ωB97X-D3(BJ) run on gaseous Cr(CO)5, name: pentacarbonylchromium finished: shortest central atom–ligand distance d(Cr–C) = 1.840 Å, maximum centre-to-ligand Cr–C distance = 1.914 Å, smallest C–Cr–C bond angle = 90 deg, largest C–Cr–C bond angle = 180 deg